Relaxed structures from a DFT study of Sn on S's site in Ge4Se3S (P-1)

They can include metastable forms and reference structures, such as a clean host or a free molecule. Learned potentials proposed many of the starting structures, and made any amorphous part.

A periodic cell (Ge32S7Se24Sn, charge +2), relaxed in r2SCAN+rVV10:
64
Lattice="-11.7588 0.0165 -0.0215 3.5389 -2.9523 -10.8487 -3.7098 -11.5476 0.0072" pbc="T T T"
Ge -11.824 -13.395 -9.513
Ge -5.924 -13.376 -9.528
Ge -9.339 -10.563 -9.479
Ge -7.022 -7.584 -9.52
Ge -1.033 -7.619 -9.489
Ge 1.262 -4.725 -9.495
Ge -3.432 -10.607 -9.397
Ge -4.625 -4.71 -9.384
Se -9.486 -7.997 -9.326
Se -7.144 -5.078 -9.274
Se -2.569 -13.754 -9.208
Se -8.443 -13.744 -9.236
Se -0.098 -10.886 -9.199
Se -5.968 -10.838 -9.231
Se -1.238 -5.09 -9.19
Se -3.534 -8.037 -9.117
S -8.903 -10.89 -7.089
S -10.031 -5.142 -7.135
S -3.003 -10.89 -7.036
Se -0.655 -7.981 -6.997
Se -6.602 -7.92 -6.989
S -4.246 -5.009 -7.027
Se -7.684 -2.191 -6.993
Se -1.807 -2.15 -7.023
Ge -9.916 -7.554 -6.821
Ge -7.661 -4.72 -6.804
Ge -8.844 -13.299 -6.718
Ge -2.982 -13.315 -6.69
Ge -12.368 -10.524 -6.715
Ge -6.524 -10.527 -6.731
Ge -1.799 -4.67 -6.694
Ge -4.14 -7.36 -6.491
Ge -7.783 -7.03 -4.557
Ge 0.324 -4.246 -4.538
Ge -6.864 -12.626 -4.134
Ge -10.231 -9.688 -4.142
Ge -4.378 -9.739 -4.123
Ge -2.14 -7.019 -4.114
Ge -8.853 -1.137 -3.994
Se -4.329 -12.256 -3.881
S -7.833 -9.339 -3.864
Se -11.423 -6.64 -3.914
Se -5.382 -6.439 -3.888
Ge -5.596 -3.875 -3.936
Se -10.147 -12.233 -3.772
S -2.006 -9.392 -3.755
S -3.175 -3.503 -3.837
Sn -8.945 -3.908 -3.595
Se -8.454 -6.138 -1.922
Se -11.701 -3.584 -1.942
Se -10.748 -9.28 -1.643
Se -4.887 -9.326 -1.643
Se -2.519 -6.422 -1.629
Se -9.419 -0.651 -1.585
Se -3.54 -0.546 -1.62
Ge -7.409 -9.557 -1.469
Ge -2.515 -3.876 -1.521
Ge -13.266 -9.662 -1.391
Ge -10.907 -6.72 -1.397
Se -5.77 -3.51 -1.41
Ge -0.155 -1.115 -1.411
Ge -5.005 -6.824 -1.336
Ge -5.999 -0.954 -1.234
Ge -8.084 -4 -0.437

A periodic cell (Ge32S7Se24Sn, charge +2), relaxed in r2SCAN+rVV10:
64
Lattice="-11.7588 0.0165 -0.0215 3.5389 -2.9523 -10.8487 -3.7098 -11.5476 0.0072" pbc="T T T"
Ge -11.804 -13.424 -9.525
Ge -5.908 -13.392 -9.535
Ge -9.315 -10.593 -9.487
Ge -7.006 -7.609 -9.523
Ge -1.031 -7.636 -9.5
Ge 1.27 -4.751 -9.525
Ge -3.411 -10.622 -9.406
Ge -4.592 -4.741 -9.37
Se -9.467 -8.024 -9.336
Se -7.12 -5.106 -9.29
Se -8.424 -13.771 -9.241
Se -2.55 -13.78 -9.23
Se -5.948 -10.854 -9.236
Se -0.076 -10.914 -9.217
Se -1.231 -5.106 -9.202
Se -3.519 -8.062 -9.109
S -10.018 -5.164 -7.169
S -8.885 -10.914 -7.097
S -2.975 -10.918 -7.047
Se -0.644 -8.003 -7.008
Se -6.593 -7.937 -6.981
S -4.228 -5.007 -7.002
Se -7.668 -2.216 -7.006
Se -1.783 -2.165 -7.029
Ge -9.909 -7.571 -6.837
Ge -7.663 -4.742 -6.829
Ge -8.824 -13.323 -6.724
Ge -2.952 -13.343 -6.709
Ge -6.508 -10.551 -6.735
Ge -12.341 -10.548 -6.733
Ge -1.774 -4.683 -6.69
Ge -4.137 -7.349 -6.41
Ge -7.772 -7.076 -4.605
Ge 0.319 -4.23 -4.457
Ge -6.829 -12.66 -4.146
Ge -4.336 -9.772 -4.133
Ge -10.221 -9.716 -4.139
Ge -2.114 -7.052 -4.103
Ge -5.576 -3.889 -3.962
Ge -8.824 -1.188 -4
Se -4.292 -12.287 -3.885
S -7.821 -9.371 -3.878
Se -11.411 -6.646 -3.911
Se -5.372 -6.464 -3.914
Se -10.125 -12.257 -3.78
S -1.969 -9.424 -3.753
S -3.143 -3.532 -3.84
Sn -8.862 -3.975 -3.729
Se -8.433 -6.138 -1.933
Se -11.722 -3.617 -1.913
Se -4.869 -9.356 -1.658
Se -10.723 -9.3 -1.641
Se -2.511 -6.456 -1.631
Se -9.378 -0.71 -1.593
Se -3.512 -0.576 -1.633
Ge -7.392 -9.586 -1.479
Ge -2.529 -3.9 -1.514
Ge -13.232 -9.712 -1.387
Ge -10.877 -6.732 -1.4
Se -5.763 -3.545 -1.432
Ge -0.125 -1.139 -1.408
Ge -4.993 -6.857 -1.348
Ge -5.972 -0.993 -1.241
Ge -8.07 -4.049 -0.423

A periodic cell (Ge32S7Se24Sn, charge +4), relaxed in r2SCAN+rVV10:
64
Lattice="-11.7588 0.0165 -0.0215 3.5389 -2.9523 -10.8487 -3.7098 -11.5476 0.0072" pbc="T T T"
Ge -5.918 -13.366 -9.585
Ge -7.046 -7.544 -9.65
Ge -11.796 -13.392 -9.544
Ge -9.31 -10.568 -9.461
Ge -1.005 -7.598 -9.514
Ge -3.432 -10.64 -9.424
Ge -4.515 -4.705 -9.444
Ge 1.323 -4.707 -9.444
Se -8.417 -13.751 -9.253
Se -9.485 -7.987 -9.315
Se -7.052 -5.056 -9.328
Se -2.537 -13.757 -9.202
Se -0.082 -10.875 -9.232
Se -5.966 -10.83 -9.233
Se -3.509 -8.059 -9.183
Se -1.181 -5.081 -9.207
S -8.891 -10.878 -7.083
S -2.992 -10.879 -7.065
S -9.917 -5.122 -7.078
Se -1.788 -2.137 -7.061
Se -0.616 -7.961 -7.01
Se -6.504 -7.948 -6.997
S -4.094 -5.064 -7.039
Se -7.665 -2.177 -7.028
Ge -7.531 -4.68 -6.894
Ge -0.61 -10.517 -6.77
Ge -9.873 -7.534 -6.821
Ge -1.706 -4.649 -6.769
Ge -8.857 -13.287 -6.726
Ge -2.965 -13.305 -6.692
Ge -6.505 -10.589 -6.738
Ge -3.986 -7.434 -6.637
Ge -7.498 -7.272 -4.74
Ge -12.818 -12.076 -4.176
Ge -2.117 -7.105 -4.187
Ge -5.33 -4.054 -4.215
Ge -0.364 -3.896 -4.152
Ge -4.386 -9.779 -4.112
Ge -10.219 -9.596 -4.145
Ge -3.153 -1.158 -4.129
Sn -8.96 -4.958 -3.992
Se -10.318 -12.121 -3.868
S -7.782 -9.411 -3.881
Se -5.257 -6.575 -3.857
Se -4.375 -12.285 -3.824
Se -11.38 -6.346 -3.784
S -1.953 -9.497 -3.741
S -2.91 -3.608 -3.71
Se -2.436 -6.554 -1.655
Se -8.391 -6.363 -1.694
Se -5.909 -3.565 -1.7
Se -9.457 -0.727 -1.673
Se -3.627 -0.653 -1.656
Se -4.853 -9.41 -1.614
Se -10.725 -9.27 -1.627
Se -11.76 -3.532 -1.643
Ge -7.384 -9.662 -1.422
Ge -6.123 -1.033 -1.367
Ge -13.216 -9.743 -1.29
Ge -0.213 -1.013 -1.305
Ge -4.922 -6.912 -1.24
Ge -10.876 -6.776 -1.2
Ge -2.515 -4.024 -1.234
Ge -8.116 -4.125 -0.53

A periodic cell (Ge32S7Se24Sn, charge +4), relaxed in r2SCAN+rVV10 with forces of up to 0.11 eV/Å left:
64
Lattice="-11.7588 0.0165 -0.0215 3.5389 -2.9523 -10.8487 -3.7098 -11.5476 0.0072" pbc="T T T"
Ge -11.827 -13.412 -9.571
Ge -5.931 -13.382 -9.58
Ge -3.453 -10.672 -9.455
Ge -9.327 -10.56 -9.474
Ge -7.011 -7.585 -9.482
Ge -1.031 -7.637 -9.518
Ge 1.281 -4.749 -9.468
Ge -4.618 -4.711 -9.374
Se -8.453 -13.767 -9.252
Se -2.572 -13.783 -9.264
Se -0.11 -10.885 -9.259
Se -9.481 -7.981 -9.299
Se -5.985 -10.853 -9.237
Se -7.107 -5.08 -9.207
Se -1.244 -5.115 -9.236
Se -3.482 -8.125 -9.048
S -8.93 -10.873 -7.089
S -3 -10.935 -7.095
S -10.034 -5.082 -7.099
Se -1.795 -2.176 -7.068
Se -6.568 -7.982 -6.96
Se -0.66 -7.973 -7.035
Se -7.729 -2.146 -7.035
S -4.089 -5.104 -6.931
Ge -0.629 -10.542 -6.801
Ge -9.94 -7.491 -6.775
Ge -7.69 -4.653 -6.774
Ge -1.67 -4.68 -6.796
Ge -2.963 -13.358 -6.747
Ge -8.922 -13.264 -6.746
Ge -6.534 -10.58 -6.734
Ge -4.098 -7.528 -6.341
Ge -5.098 -4.197 -4.714
Ge -7.726 -7.11 -4.617
Ge -0.39 -3.974 -4.285
Ge -12.844 -12.045 -4.226
Ge -10.215 -9.562 -4.162
Ge -4.339 -9.817 -4.116
Ge -2.05 -7.12 -4.108
Ge -3.155 -1.213 -4.135
Se -10.342 -12.084 -3.913
S -7.813 -9.391 -3.88
Se -5.309 -6.6 -3.92
Se -11.423 -6.4 -3.91
Se -4.378 -12.317 -3.818
S -1.904 -9.568 -3.725
S -2.871 -3.674 -3.727
Sn -8.654 -3.754 -3.233
Se -6.265 -3.48 -1.875
Se -8.487 -6.156 -1.846
Se -4.877 -9.409 -1.651
Se -11.709 -3.586 -1.695
Se -9.442 -0.829 -1.671
Se -3.679 -0.699 -1.675
Se -10.718 -9.235 -1.643
Se -2.434 -6.637 -1.604
Ge -7.424 -9.695 -1.473
Ge -10.951 -6.691 -1.375
Ge -6.209 -0.945 -1.42
Ge -13.17 -9.792 -1.299
Ge -4.952 -6.91 -1.296
Ge -0.2 -1.094 -1.306
Ge -2.445 -4.122 -1.183
Ge -8.158 -4.161 -0.19

A periodic cell (Ge32S7Se24Sn, charge +4), relaxed in r2SCAN+rVV10 with forces of up to 0.13 eV/Å left:
64
Lattice="-11.7588 0.0165 -0.0215 3.5389 -2.9523 -10.8487 -3.7098 -11.5476 0.0072" pbc="T T T"
Ge -11.836 -13.424 -9.579
Ge -5.936 -13.381 -9.581
Ge -3.455 -10.651 -9.452
Ge -9.333 -10.584 -9.483
Ge -7.039 -7.615 -9.508
Ge -1.068 -7.646 -9.5
Ge 1.241 -4.755 -9.48
Ge -4.65 -4.711 -9.385
Se -8.465 -13.765 -9.264
Se -2.581 -13.788 -9.258
Se -5.986 -10.854 -9.255
Se -0.115 -10.897 -9.28
Se -9.504 -8.008 -9.301
Se -7.138 -5.099 -9.248
Se -1.278 -5.116 -9.224
Se -3.522 -8.11 -9.06
S -8.934 -10.899 -7.092
S -3 -10.943 -7.095
S -10.065 -5.098 -7.116
Se -1.805 -2.169 -7.07
Se -6.578 -7.999 -6.979
Se -0.678 -7.987 -7.024
Se -7.722 -2.175 -7.046
S -4.132 -5.103 -6.932
Ge -8.914 -13.286 -6.764
Ge -6.534 -10.596 -6.753
Ge -0.623 -10.555 -6.801
Ge -9.961 -7.507 -6.789
Ge -7.723 -4.69 -6.823
Ge -1.692 -4.673 -6.779
Ge -2.97 -13.359 -6.742
Ge -4.118 -7.554 -6.327
Ge -5.067 -4.234 -4.767
Ge -7.726 -7.14 -4.67
Ge -12.82 -12.183 -4.159
Ge -10.221 -9.585 -4.171
Ge -0.369 -3.946 -4.248
Ge -4.316 -9.805 -4.134
Ge -2.059 -7.121 -4.11
Ge -3.166 -1.178 -4.141
Se -10.315 -12.124 -3.866
S -7.815 -9.407 -3.893
Se -5.304 -6.61 -3.934
Se -11.429 -6.375 -3.945
Se -4.377 -12.302 -3.835
S -1.898 -9.562 -3.751
S -2.908 -3.65 -3.756
Sn -8.04 -3.74 -3.539
Se -8.436 -6.053 -1.936
Se -4.857 -9.406 -1.666
Se -10.709 -9.202 -1.665
Se -11.801 -3.576 -1.694
Se -6.123 -3.459 -1.668
Se -9.432 -0.821 -1.652
Se -3.64 -0.647 -1.66
Se -2.417 -6.627 -1.611
Ge -7.405 -9.644 -1.487
Ge -10.893 -6.616 -1.451
Ge -6.149 -0.9 -1.358
Ge -13.166 -9.773 -1.333
Ge -4.918 -6.923 -1.263
Ge -0.207 -1.071 -1.319
Ge -2.503 -4.101 -1.187
Ge -8.18 -4.124 -0.242

A periodic cell (Ge32S7Se24Sn, charge +1, atomic moments summing to 0.6 μB), relaxed in r2SCAN+rVV10 with forces of up to 0.11 eV/Å left:
64
Lattice="-11.7588 0.0165 -0.0215 3.5389 -2.9523 -10.8487 -3.7098 -11.5476 0.0072" pbc="T T T"
Ge -11.812 -13.456 -9.547
Ge -5.913 -13.449 -9.529
Ge -9.345 -10.604 -9.467
Ge -6.979 -7.69 -9.542
Ge -1.054 -7.697 -9.477
Ge -4.572 -4.807 -9.469
Ge 1.321 -4.823 -9.46
Ge -3.439 -10.622 -9.404
Se -8.421 -13.822 -9.258
Se -9.475 -8.062 -9.279
Se -7.089 -5.157 -9.319
Se -2.544 -13.839 -9.223
Se -0.102 -10.951 -9.197
Se -5.976 -10.921 -9.204
Se -3.566 -8.074 -9.191
Se -1.184 -5.165 -9.204
S -8.904 -10.961 -7.087
S -9.957 -5.194 -7.11
S -4.169 -5.138 -7.098
S -3.014 -10.951 -7.035
Se -6.578 -7.984 -7.038
Se -0.647 -8.03 -6.976
Se -7.648 -2.272 -7.045
Se -1.785 -2.232 -7.028
Ge -9.883 -7.606 -6.757
Ge -7.562 -4.825 -6.832
Ge -5.119 -1.826 -6.755
Ge -0.634 -10.589 -6.692
Ge -6.53 -10.549 -6.726
Ge -4.083 -7.524 -6.689
Ge -1.749 -4.765 -6.697
Ge 0.741 -1.827 -6.72
Ge 0.322 -4.182 -4.407
Ge -12.577 -12.551 -4.215
Ge -3.151 -1.153 -4.198
Ge -4.406 -9.75 -4.147
Ge -10.234 -9.678 -4.135
Ge -2.083 -7.002 -4.139
Ge -7.956 -6.812 -4.017
Se -4.336 -12.281 -3.88
Se -11.338 -6.623 -3.862
Ge -5.604 -3.922 -3.946
Se -10.143 -12.209 -3.818
S -2.03 -9.383 -3.779
S -7.88 -9.256 -3.81
Se -5.455 -6.445 -3.818
S -3.168 -3.568 -3.849
Sn -8.912 -3.661 -3.682
Se -11.779 -3.617 -1.881
Se -4.924 -9.349 -1.652
Se -9.444 -0.692 -1.734
Se -3.558 -0.647 -1.678
Se -10.81 -9.348 -1.638
Se -2.5 -6.458 -1.647
Se -8.339 -6.54 -1.512
Ge -2.561 -3.919 -1.511
Se -5.809 -3.569 -1.45
Ge -13.328 -9.714 -1.428
Ge -7.436 -9.665 -1.434
Ge -0.165 -1.138 -1.412
Ge -10.893 -6.821 -1.318
Ge -4.988 -6.843 -1.307
Ge -6.023 -1.004 -1.279
Ge -8.229 -4.062 -0.965

A periodic cell (Ge32S7Se24Sn, charge +3, atomic moments summing to 0.6 μB), relaxed in r2SCAN+rVV10:
64
Lattice="-11.7588 0.0165 -0.0215 3.5389 -2.9523 -10.8487 -3.7098 -11.5476 0.0072" pbc="T T T"
Ge -5.921 -13.349 -9.557
Ge -11.817 -13.376 -9.545
Ge -9.363 -10.545 -9.463
Ge -7.049 -7.59 -9.521
Ge -1.038 -7.641 -9.482
Ge -4.63 -4.643 -9.479
Ge -3.439 -10.626 -9.402
Ge 1.314 -4.735 -9.443
Se -9.516 -7.973 -9.251
Se -7.118 -5.066 -9.281
Se -2.549 -13.764 -9.219
Se -8.44 -13.704 -9.204
Se -0.122 -10.867 -9.207
Se -5.977 -10.833 -9.22
Se -1.204 -5.105 -9.206
Se -3.514 -8.08 -9.049
S -8.923 -10.862 -7.062
S -9.984 -5.086 -7.075
S -2.996 -10.918 -7.045
Se -6.561 -7.968 -6.977
Se -0.675 -7.961 -6.992
S -4.058 -5.109 -6.975
Se -7.688 -2.172 -7.01
Se -1.776 -2.151 -7.048
Ge -9.952 -7.499 -6.76
Ge -7.629 -4.696 -6.833
Ge -1.638 -4.664 -6.765
Ge -8.891 -13.251 -6.713
Ge -2.95 -13.333 -6.704
Ge -6.529 -10.556 -6.719
Ge -0.613 -10.54 -6.702
Ge -4.063 -7.523 -6.364
Ge -5.067 -4.2 -4.853
Ge -7.76 -7.149 -4.695
Ge -0.31 -3.897 -4.19
Ge -10.291 -9.655 -4.142
Ge -4.325 -9.726 -4.099
Ge -2.117 -7.02 -4.077
Ge -3.096 -1.117 -4.136
Se -5.341 -6.568 -3.953
Ge -9.042 -1.155 -3.984
S -7.872 -9.411 -3.886
Se -11.449 -6.34 -3.891
Se -10.275 -12.199 -3.8
Se -4.312 -12.233 -3.792
S -2.859 -3.591 -3.793
S -1.952 -9.395 -3.718
Sn -7.926 -3.864 -3.617
Se -8.466 -6.072 -1.87
Se -10.743 -9.171 -1.652
Se -11.817 -3.511 -1.652
Se -4.91 -9.324 -1.641
Se -2.508 -6.494 -1.588
Se -6.091 -3.481 -1.626
Se -3.6 -0.623 -1.645
Ge -7.438 -9.619 -1.476
Se -9.424 -0.679 -1.542
Ge -10.925 -6.602 -1.399
Ge -13.229 -9.644 -1.346
Ge -5.014 -6.817 -1.328
Ge -2.573 -3.964 -1.285
Ge -0.195 -1.001 -1.266
Ge -6.102 -0.942 -1.306
Ge -8.179 -4.104 -0.278

A periodic cell (Ge32S7Se24Sn, charge +3, atomic moments summing to 0.6 μB), relaxed in r2SCAN+rVV10 with forces of up to 0.13 eV/Å left:
64
Lattice="-11.7588 0.0165 -0.0215 3.5389 -2.9523 -10.8487 -3.7098 -11.5476 0.0072" pbc="T T T"
Ge -11.864 -13.445 -9.657
Ge -5.909 -13.433 -9.559
Ge -3.481 -10.608 -9.509
Ge -1.038 -7.695 -9.506
Ge -6.967 -7.65 -9.5
Ge -9.256 -10.625 -9.42
Ge 1.342 -4.868 -9.366
Ge -4.59 -4.776 -9.428
Se -2.552 -13.859 -9.21
Se -8.407 -13.803 -9.212
Se -5.985 -10.905 -9.208
Se -9.439 -8.084 -9.224
Se -3.552 -8.064 -9.19
Se -7.092 -5.138 -9.156
Se -0.057 -10.969 -9.147
Se -1.171 -5.192 -9.131
S -8.85 -10.959 -7.051
S -3.063 -10.916 -7.103
Se -7.536 -2.316 -7.059
Se -0.631 -8.104 -6.955
Se -6.561 -7.981 -6.993
S -9.962 -5.214 -7.005
S -4.125 -5.112 -7.028
Se -1.762 -2.225 -7.029
Ge -2.978 -13.343 -6.756
Ge -0.759 -10.564 -6.817
Ge -6.477 -10.545 -6.687
Ge -9.843 -7.634 -6.709
Ge -7.583 -4.893 -6.677
Ge -1.732 -4.756 -6.656
Ge -4.978 -1.819 -6.714
Ge -4.08 -7.49 -6.589
Ge -12.227 -12.58 -5.138
Ge -10.176 -9.659 -4.159
Ge -7.868 -6.941 -4.172
Ge -4.382 -9.784 -4.077
Ge -2.072 -7.017 -4.091
Ge -5.465 -4.009 -4.095
Ge 0.003 -4.009 -4.139
Ge -3.117 -1.182 -4.133
Se -10.078 -12.192 -3.946
Se -4.313 -12.311 -3.765
S -1.98 -9.435 -3.796
S -7.811 -9.326 -3.786
Se -11.347 -6.461 -3.803
Se -5.373 -6.545 -3.836
S -3.078 -3.62 -3.752
Sn -9.284 -2.945 -3.141
Se -10.777 -9.359 -1.675
Se -4.892 -9.396 -1.579
Se -8.358 -6.508 -1.64
Se -2.495 -6.528 -1.582
Se -11.894 -3.59 -1.598
Se -5.872 -3.601 -1.567
Se -3.628 -0.691 -1.643
Ge -13.284 -9.74 -1.488
Se -9.529 -0.78 -1.54
Ge -7.428 -9.704 -1.389
Ge -2.694 -4.01 -1.354
Ge -4.997 -6.873 -1.315
Ge -10.859 -6.835 -1.283
Ge -6.113 -1.065 -1.346
Ge -0.278 -1.065 -1.245
Ge -8.182 -4.19 -0.723

A periodic cell (Ge32S7Se24Sn, charge +4), relaxed in HSE06:
64
Lattice="-11.7588 0.0165 -0.0215 3.5389 -2.9523 -10.8487 -3.7098 -11.5476 0.0072" pbc="T T T"
Ge -11.797 -13.396 -9.634
Ge -5.994 -13.357 -9.63
Ge -3.52 -10.595 -9.576
Ge -6.933 -7.691 -9.491
Ge -0.989 -7.692 -9.515
Ge -9.301 -10.558 -9.428
Ge 1.376 -4.834 -9.427
Ge -4.474 -4.735 -9.406
Se -2.538 -13.823 -9.345
Se -6.981 -5.154 -9.317
Se -6.025 -10.856 -9.214
Se -0.084 -10.914 -9.233
Se -3.52 -8.056 -9.232
Se -9.432 -8.012 -9.218
Se -1.127 -5.165 -9.197
Se -8.439 -13.769 -9.144
S -3.032 -10.916 -7.153
Ge -3.151 -13.206 -7.075
S -9.834 -5.114 -7.087
Se -7.643 -2.301 -7.096
Se -1.801 -2.215 -7.069
S -8.903 -10.848 -7.036
Se -0.67 -8.044 -7.001
Se -6.562 -7.943 -6.986
S -4.067 -5.112 -7.034
Ge -7.397 -4.873 -6.868
Ge -0.601 -10.577 -6.791
Ge -1.686 -4.782 -6.763
Ge -6.511 -10.501 -6.705
Ge -9.908 -7.582 -6.695
Ge -8.846 -13.221 -6.602
Ge -4.07 -7.5 -6.629
Sn -9.666 -2.855 -5.246
Ge -4.309 -9.834 -4.083
Ge -10.151 -9.564 -4.074
Ge -2.025 -7.116 -4.076
Ge -7.844 -6.908 -4.146
Ge -5.334 -4.075 -4.131
Ge -3.05 -1.254 -4.114
Ge -12.723 -11.95 -3.955
Ge -0.322 -4.078 -4.017
Se -4.279 -12.347 -3.817
Se -10.263 -12.095 -3.842
S -7.779 -9.302 -3.797
Se -5.329 -6.57 -3.849
Se -11.375 -6.45 -3.828
S -1.861 -9.595 -3.658
S -2.88 -3.697 -3.695
Se -5.83 -3.594 -1.652
Se -3.565 -0.706 -1.679
Se -4.851 -9.413 -1.623
Se -10.711 -9.297 -1.566
Se -2.417 -6.615 -1.581
Se -8.335 -6.489 -1.629
Se -11.752 -3.604 -1.604
Se -9.412 -0.749 -1.55
Ge -7.388 -9.709 -1.434
Ge -4.93 -6.896 -1.319
Ge -10.843 -6.765 -1.275
Ge -6.045 -1.073 -1.348
Ge -0.191 -1.089 -1.308
Ge -13.186 -9.745 -1.211
Ge -2.498 -4.083 -1.222
Ge -8.118 -4.18 -0.661

A periodic cell (Ge32S7Se24Sn, charge +3, net moment 1 μB), relaxed in HSE06:
64
Lattice="-11.7588 0.0165 -0.0215 3.5389 -2.9523 -10.8487 -3.7098 -11.5476 0.0072" pbc="T T T"
Ge -11.761 -13.431 -9.59
Ge -5.97 -13.362 -9.623
Ge -3.505 -10.596 -9.56
Ge -6.946 -7.689 -9.493
Ge -0.988 -7.684 -9.535
Ge -9.297 -10.572 -9.442
Ge 1.387 -4.85 -9.433
Ge -4.485 -4.739 -9.419
Se -2.509 -13.836 -9.309
Se -6.989 -5.154 -9.326
Se -8.419 -13.775 -9.156
Se -6.012 -10.859 -9.217
Se -0.071 -10.935 -9.246
Se -3.517 -8.06 -9.198
Se -9.436 -8.031 -9.223
Se -1.122 -5.166 -9.212
S -3.005 -10.93 -7.137
S -9.827 -5.152 -7.095
Se -7.645 -2.321 -7.062
Se -1.78 -2.211 -7.064
Ge -3.117 -13.227 -7.033
S -8.896 -10.884 -7.044
Se -0.657 -8.034 -7.019
Se -6.569 -7.947 -6.984
S -4.082 -5.101 -7.046
Ge -7.411 -4.887 -6.865
Ge -12.335 -10.549 -6.813
Ge -1.696 -4.778 -6.759
Ge -6.509 -10.509 -6.702
Ge -9.888 -7.592 -6.705
Ge -8.845 -13.262 -6.61
Ge -4.088 -7.47 -6.58
Sn -9.732 -2.833 -5.093
Ge -4.336 -9.787 -4.072
Ge -10.143 -9.654 -4.094
Ge -2.032 -7.043 -4.077
Ge -7.856 -6.899 -4.136
Ge -0.229 -4.22 -4.087
Ge -5.436 -3.992 -4.06
Ge -3.085 -1.2 -4.111
Ge -12.609 -11.982 -4.03
Se -5.347 -6.527 -3.85
Se -4.272 -12.331 -3.841
Se -10.154 -12.201 -3.833
S -7.785 -9.293 -3.788
Se -11.295 -6.567 -3.836
S -1.95 -9.432 -3.672
S -3.058 -3.606 -3.725
Se -11.783 -3.625 -1.669
Se -3.544 -0.676 -1.652
Se -4.868 -9.394 -1.611
Se -10.72 -9.349 -1.591
Se -8.321 -6.492 -1.611
Se -2.435 -6.518 -1.597
Se -5.856 -3.606 -1.559
Se -9.396 -0.73 -1.614
Ge -7.394 -9.685 -1.418
Ge -0.16 -1.108 -1.356
Ge -13.22 -9.732 -1.282
Ge -4.932 -6.872 -1.329
Ge -10.822 -6.816 -1.289
Ge -2.554 -3.996 -1.31
Ge -6.023 -1.074 -1.315
Ge -8.145 -4.185 -0.603

A periodic cell (Ge32S7Se24Sn, charge +2), relaxed in HSE06:
64
Lattice="-11.7588 0.0165 -0.0215 3.5389 -2.9523 -10.8487 -3.7098 -11.5476 0.0072" pbc="T T T"
Ge -7.028 -7.564 -9.594
Ge 1.212 -4.696 -9.564
Ge -11.797 -13.425 -9.496
Ge -5.926 -13.386 -9.528
Ge -9.312 -10.602 -9.47
Ge -1.016 -7.623 -9.541
Ge -3.428 -10.614 -9.424
Se -9.473 -8.035 -9.329
Ge -4.631 -4.711 -9.348
Se -2.559 -13.765 -9.195
Se -8.433 -13.742 -9.204
Se -5.959 -10.852 -9.232
Se -0.075 -10.915 -9.195
Se -7.148 -5.07 -9.233
Se -1.243 -5.102 -9.185
Se -3.502 -8.052 -9.132
S -8.89 -10.909 -7.089
S -3.001 -10.906 -7.064
S -9.901 -5.263 -7.124
Se -6.605 -7.975 -7.013
Se -0.639 -8.006 -7.04
S -4.347 -5.003 -6.974
Se -7.668 -2.229 -6.976
Se -1.811 -2.154 -7.01
Ge -9.887 -7.716 -6.834
Ge -7.508 -4.749 -6.761
Ge -8.845 -13.308 -6.698
Ge -3.005 -13.318 -6.693
Ge -6.507 -10.552 -6.737
Ge -0.615 -10.555 -6.708
Ge -1.859 -4.675 -6.687
Ge -4.202 -7.336 -6.398
Ge 0.572 -4.538 -5.175
Ge -7.754 -7.116 -4.624
Ge -10.224 -9.75 -4.133
Ge -4.345 -9.794 -4.104
Ge -2.098 -7.037 -4.142
Ge -5.433 -3.937 -4.07
Ge -3.077 -1.133 -4.132
Se -11.373 -6.727 -4.016
S -7.822 -9.404 -3.869
Se -5.341 -6.512 -3.904
Ge -8.911 -1.075 -3.927
Se -4.273 -12.306 -3.814
S -1.982 -9.402 -3.757
S -3.035 -3.562 -3.848
Se -10.163 -12.291 -3.744
Sn -9.374 -3.79 -3.366
Se -8.483 -6.056 -2.026
Se -11.561 -3.557 -1.692
Se -4.857 -9.374 -1.634
Se -10.729 -9.272 -1.65
Se -2.447 -6.449 -1.648
Se -3.521 -0.617 -1.613
Ge -7.387 -9.625 -1.481
Ge -10.891 -6.714 -1.474
Ge -2.435 -3.923 -1.532
Se -5.742 -3.571 -1.505
Se -9.416 -0.555 -1.508
Ge -13.26 -9.58 -1.389
Ge -4.931 -6.865 -1.343
Ge -0.119 -1.076 -1.312
Ge -5.979 -1.041 -1.241
Ge -8.013 -4.035 -0.446

A periodic cell (Ge32S7Se24Sn, charge +1, net moment 1 μB), relaxed in HSE06:
64
Lattice="-11.7588 0.0165 -0.0215 3.5389 -2.9523 -10.8487 -3.7098 -11.5476 0.0072" pbc="T T T"
Ge -11.783 -13.446 -9.486
Ge -5.929 -13.401 -9.53
Ge -9.327 -10.604 -9.454
Ge -6.973 -7.653 -9.546
Ge -1.058 -7.63 -9.501
Ge 1.273 -4.76 -9.465
Ge -3.448 -10.561 -9.419
Ge -4.603 -4.761 -9.438
Se -9.458 -8.058 -9.279
Se -7.12 -5.123 -9.28
Se -8.427 -13.773 -9.229
Se -2.533 -13.811 -9.172
Se -5.978 -10.872 -9.208
Se -0.082 -10.939 -9.173
Se -3.556 -8.011 -9.18
Se -1.201 -5.108 -9.139
S -8.889 -10.924 -7.079
S -3.022 -10.899 -7.055
S -9.837 -5.289 -7.089
S -4.325 -5.067 -7.06
Se -6.603 -7.964 -7.026
Se -0.647 -8.01 -7.011
Se -7.634 -2.27 -6.989
Se -1.808 -2.159 -7.011
Ge -9.869 -7.742 -6.769
Ge -7.385 -4.81 -6.784
Ge -8.828 -13.333 -6.724
Ge -3.013 -13.304 -6.693
Ge -6.517 -10.519 -6.724
Ge -0.644 -10.549 -6.687
Ge -4.146 -7.432 -6.649
Ge -1.832 -4.68 -6.641
Ge 0.628 -4.499 -5.179
Ge -3.092 -1.129 -4.175
Ge -10.235 -9.712 -4.122
Ge -4.412 -9.714 -4.101
Ge -2.059 -6.959 -4.148
Ge -7.882 -6.895 -4.106
Ge -5.437 -3.955 -4.069
Ge -12.698 -12.469 -4.039
Se -11.284 -6.684 -3.97
S -3.032 -3.566 -3.899
Se -10.215 -12.255 -3.787
Se -4.303 -12.237 -3.823
S -7.859 -9.309 -3.788
S -2.036 -9.324 -3.76
Se -5.361 -6.492 -3.834
Sn -9.292 -3.58 -3.496
Se -11.558 -3.52 -1.827
Se -2.414 -6.408 -1.652
Se -3.552 -0.674 -1.661
Se -10.803 -9.297 -1.638
Se -4.902 -9.337 -1.614
Se -8.279 -6.544 -1.586
Ge -2.379 -3.879 -1.592
Se -9.468 -0.51 -1.599
Se -5.763 -3.59 -1.55
Ge -7.422 -9.682 -1.416
Ge -13.338 -9.545 -1.401
Ge -10.826 -6.763 -1.404
Ge -4.921 -6.81 -1.314
Ge -6.016 -1.052 -1.295
Ge -0.154 -1.083 -1.332
Ge -8.158 -4.108 -0.922
